First-principles data

formula  symmetry  method  remark  formation energy from the elements [eV per atom]
SrHgIn₃  I4mm  DFT-LDA  doubtful: it includes the strain energy of another functional's geometry  -0.40
Cr₂CuN  Pmmn  r2SCAN meta-GGA  doubtful: it includes the strain energy of another functional's geometry  0.01